Calculated properties

Within r2SCAN+rVV10 with HSE06 band edges, interstitial Sr in Sr3Te2S [I4/mmm] (in the growth that favours it most) (remark: further charges may be stable) is found to have an E$_{form}$ at the VBM (q = +2) of -2.10 eV.